Computed values

crystal & space group & case & functional & remark & result \\
\hline
InGaZnO$_4$ in the amorphous state & - & Ga atom (neighbours O at 1.88, 1.90, 1.96 and 2.00 Å; H at 1.68 Å; nearest metal In at 2.95 Å; 1.68 Å from the defect) at an O vacancy holding two H (charge +2; as one H on metal and a hydroxyl; the missing O was bonded to 2 In, 1 Ga and 1 Zn; nearest metals Ga at 2.0 Å, In at 2.2 Å, Zn at 2.5 Å, In at 2.5 Å and Zn at 3.2 Å) & HSE06 ΔSCF on r²SCAN geometries & not checked against measurements; a learned potential made the glass; without the cell's charged background, about 0.2 eV higher per unit of positive charge & core-level Ga 2p binding-energy shift (relative to its element's mean in the defect-free film) 0.10 eV \\
bare molybdenum(110) & - & MoO2Cl2 adsorbed on a full inhibitor layer of diethyl sulfide (bound by Et2S → C2H5S* + C2H5*; 2.6 per nm²), less one molecule per cell,, A = 1.54 nm², P = 10 Pa & transition-state theory on r²SCAN+rVV10 & not checked against measurements; the reference layer relaxed to a lower form; with estimated vibrations & log10 of the equilibrium fractional coverage by the intact molecule, ignoring reactions (400 °C) 0.0 \\
gas-phase formation of NbHF$_4$ and Al(CH$_3$)$_2$F from NbF$_5$ and AlH(CH$_3$)$_2$ via ligand exchange & - & - & ωB97X-D3(BJ) & - & Nb-F distance (reacting bond in the first reactant) 1.87 Å; Nb-F Mayer bond order (reacting bond in the first reactant) 0.93; Hirshfeld charge on the Nb in the first reactant 1.16 e; Al-H distance (reacting bond in the second reactant) 1.59 Å; Al-H Mayer bond order (reacting bond in the second reactant) 0.94; Hirshfeld charge on the Al in the second reactant 0.55 e \\
CoSi2 & Fm-3m & free-standing 0.38 nm thick (110) film, 2 atomic layers & PBEsol on rescaled r²SCAN geometries & - & density of states at the Fermi level 0.570 states/(eV atom) \\
nonpolar orthorhombic Pbcn polymorph of HfO$_2$ at an Zr cation fraction of 50% & - & fully relaxed, single Hf$_{16}$Zr$_{16}$O$_{64}$ SQS & DFT-LDA & - & shortest edge of the pseudocubic cell 4.941 Å; middle edge of the pseudocubic cell 5.136 Å; longest edge of the pseudocubic cell 5.596 Å \\
S substituting for Si at the coincidence interface of Si-terminated CoSi2(111) with two sheets of graphene & - & one solute per 1.10 nm² of interface, 3:7 surface-cell match, rotation angle 10.9°, graphene under 0.1% and 0.1% in-plane strain & RPBE+D4 & not checked against measurements; an idealized interface, with no sites tried inside the graphene & segregation energy from a substitutional site in bulk CoSi2 (negative if bound) (most stable site) -1.97 eV \\
amorphous In-Ga-Zn-O (In:Ga:Zn = 5:1:6) & - & O atom (bonded to 2 In and 2 Zn; 2.82 Å from the defect) at an O vacancy holding one H (charge +1; as H on metal; the missing O was bonded to 3 In; nearest metals In at 2.1 Å, In at 2.3 Å, In at 2.6 Å, In at 2.9 Å and In at 3.3 Å) & r2SCAN meta-GGA & such values missed their lab check; a learned potential made the glass & quadrupole coupling C_Q of ¹⁷O -1.80 MHz; field-gradient asymmetry η 0.44 \\
SiO$_2$ on Si$_{0.75}$Ge$_{0.25}$(110) biaxially strained to the Si lattice constant & - & Si dangling bond (backed by three O) (charge +1; 4.0 Å into the amorphous SiO2 from the interface; nearest its centre are Si at 0.0 Å, O at 1.6 Å and O at 1.6 Å) in a stack & PBEsol on HSE06 geometries & atoms' shifts narrowly missed their lab check; one small model of the interface; atoms move off their sites & initial-state O 1s binding-energy shift caused by the defect (one atom 3.3 Å from the defect's centre, the lower in value of 2 sorts there) 0.69 eV; initial-state O 1s binding-energy shift caused by the defect (one atom 3.3 Å from the defect's centre, the higher in value of 2 sorts there) 0.98 eV; initial-state O 1s binding-energy shift caused by the defect (one atom 3.6 Å from the defect's centre) 0.78 eV; initial-state O 1s binding-energy shift caused by the defect (one atom 3.7 Å from the defect's centre) 0.33 eV; initial-state O 1s binding-energy shift caused by the defect (one atom 3.8 Å from the defect's centre) 0.52 eV \\
amorphous Al$_2$O$_3$ surface with OH at an areal density of 7.2 nm⁻² & - & Cl atom (bonded to Mo; accepting 2 H bonds from O; one of 4 alike) of intact adsorbed MoOCl4, adsorbed at a surface density of 0.90 × 10¹⁴ per cm² & r²SCAN on r²SCAN+rVV10 geometries & one small patch, and a learned potential made the glass; the surface is metastable, as it has a lower form; less sure, as electrons probably drifted into a level that the hole pulls down & Bader charge of Cl (with the core hole, counting its charge) 0.08 e; adsorbate's gain of Bader electrons with the core hole (which overstates the charge transfer) 0.15 \\
free pair of neutral niobium and osmium atoms & - & lowest-energy state found, classical scattering from the repulsive branch, as a function of c.m. collision energy & scalar-relativistic PBE0 & not checked against measurements & momentum-transfer cross section (at 100 eV) 4.68 Å²; momentum-transfer cross section (at 300 eV) 3.23 Å²; momentum-transfer cross section (at 1000 eV) 1.93 Å²; momentum-transfer cross section (at 3000 eV) 1.08 Å² \\
a-HfO$_2$ slab with 6.7 surface OH per nm² & - & reaction CH3S* + H* → MeSH at a full inhibitor layer of methanethiol (bound by MeSH + OH* → CH3S* + H2O; 3.3 per nm²), in-plane cell area 1.19 nm² & r²SCAN+rVV10 & an unconfirmed saddle; one patch of a glass that a learned potential made & Bader charge of the reacting O atom at the transition state -1.27 e; Bader charge of the reacting H atom at the transition state 0.26 e; Bader charge of the reacting S atom at the transition state -0.33 e \\
α-quartz SiO$_2$ & - & complex formed by interstitial F and Hf on the Si site, charge -1, atom: Hf with 4 O at 1.95 to 2.00 Å and 1 F at 2.00 Å, part of the defect & r²SCAN ΔSCF & such values missed their lab check, which had only other elements; the frozen core may make Hf's shifts 10 to 20% too large & core-level Hf 4f binding-energy shift (relative to Hf on Si's site at charge 0) -1.37 eV; initial-state part of the Hf 4f shift (relative to Hf on Si's site at charge 0) -1.36 eV; final-state (screening) part of the Hf 4f shift (relative to Hf on Si's site at charge 0) -0.01 eV \\
antipolar Pbca phase of HfO$_2$ with Sr substituted on 3.12% of the cation sites and 1.56% of the O sites vacant for charge compensation & - & epitaxially strained to the (001) plane of the polar phase at +1% biaxial strain, in its own lowest-energy orientation, single Hf$_{31}$SrO$_{63}$ SQS & HSE06 on r²SCAN+rVV10 geometries & not checked against measurements & calculated band gap (counting any defect levels) 5.88 eV \\
baddeleyite (ZrO$_2$) & - & Cu on the Zr site, charge 0, spin 1/2, about C1 symmetry, nucleus: Cu with 4 O at 1.81 to 1.89 Å, part of the defect, 3.07 Å from the atom with the most spin & PBEsol on HSE06 geometries & - & net spin on the atom (in its Voronoi cell) 0.004 electrons \\
otherwise H-saturated Ge(110) & - & reaction SnH3* → SnH* + H2(g) (elimination from an adsorbed fragment; the group's H leaves with one of its own H atoms) at two bonded surface atoms (Ge-SnH3 and Ge-H), in-plane supercell area 1.36 nm² & RPBE//r²SCAN+rVV10 & not checked against measurements; the surface rearranged as it relaxed & reaction energy (to the separated products) 0.13 eV; reaction energy (to the adsorbed products, before desorption) 0.17 eV; desorption energy of the gaseous product -0.04 eV \\
CH$_2$CHC_ads → CHCHC_ads + H_ads on silicon-terminated TiSi$_2$(111) with the C54 structure & - & - & r²SCAN+rVV10//rev-vdW-DF2 & the same calculation in rev-vdW-DF2 missed its lab check & activation barrier from the adsorbed reactant 0.94 eV \\
In-Zn-O in the amorphous phase (In:Zn at. ratio 1:5) & - & H atom (of a hydroxyl; nearest O at 0.970 and 2.47 Å; its O has Zn at 2.06 Å (which has 4 O), Zn at 2.07 Å (4 O), Zn at 2.09 Å (4 O)) at interstitial H (charge +1; as a hydroxyl; nearest metals Zn at 2.4 Å, Zn at 2.5 Å, Zn at 2.5 Å, Zn at 2.6 Å and Zn at 2.7 Å) & HSE06 on r²SCAN geometries & such values missed their lab check, which had only other elements; a learned potential made the glass; includes a lasting rearrangement of the glass & quadrupole coupling C_Q of ²H 0.294 MHz; field-gradient asymmetry η 0.04 \\
N(Si)2 dangling-bond defect near the Si(001)/Si$_3$N$_4$ interface & - & 1.6 Å into the amorphous Si3N4 from interface 1, total charge 0, reaction: N-H + H′2 → N-H′ + HH′ & r2SCAN meta-GGA & one path at one site in one model; more than one step, with one saddle converged; not checked against measurements & energy of the transition state relative to the neutral passivated site alone and H2 in the gas 2.83 eV \\
gaseous IrH2(acac)(CO)2 & - & acac: acetylacetonate & ωB97X-D3(BJ) & - & dipole moment 2.81 D \\
AlZr & Cmcm & Al_Zr–V_Zr defect complex & r2SCAN meta-GGA & not checked against measurements; its lowest form is Al vacancy plus 2 × Al on Zr's site; uses lower magnetic states in which it wasn't relaxed & migration volume (along c) 7.1 Å³; Vineyard attempt frequency (along c) 3.6 THz; magnitude of the saddle's imaginary frequency (along c) 2.1 THz \\
substitutional nitrogen impurity (N_O) in an amorphous oxide of In and Ga in the atomic ratio 3:1 & - & O site originally coordinated by Ga (1.82 Å) and two In (2.23, 2.24 Å), E$_F$ at the CBM, referenced to ½N$_2$ and ½O$_2$ & r2SCAN meta-GGA & a learned potential made the glass; not checked against measurements, and a related check on crystals missed; one site in one model & formation energy (charge +1) 4.84 eV; formation energy (charge -1) 4.09 eV \\
a Si dangling bond (backed by two N and one O) near the interface of Si2N2O on Si(001) & - & 3.5 Å into the amorphous Si2N2O from interface 1, total charge 0, reaction: Si• + HCl → Si-Cl + H & r²SCAN+rVV10 & one path at one site in one model; an end point may not be fully relaxed; not checked against measurements & reaction energy from separated reactants to separated products 0.67 eV \\
gaseous SiBr3CH3 & - & 10 Pa in 100 Pa N$_2$ & unimolecular rate theory on r²SCAN-D4//PBE0-D3(BJ) & the same calculation in ωB97M-V missed its lab check on main-group rates & log10 of the total one-step unimolecular decomposition rate in s⁻¹ (100 °C) -28.2; log10 of the total one-step unimolecular decomposition rate in s⁻¹ (200 °C) -19.0; log10 of the total one-step unimolecular decomposition rate in s⁻¹ (300 °C) -12.6; log10 of the total one-step unimolecular decomposition rate in s⁻¹ (400 °C) -8.2; temperature at which the total one-step unimolecular decomposition rate reaches 0.01 s⁻¹ 630 °C \\
gas-phase ligand exchange Rh(CH2CHCHCH2)Cp + Al(CH3)3 → Rh(CH2CHCHCH2)(CH3) + Al(CH3)2Cp & - & - & PBE0-D3(BJ)//ωB97X-D3(BJ) & not checked against measurements & transition-state enthalpy at 298 K (relative to the separated reactants, singlet path, step 1 of 2) 57.4 kJ/mol \\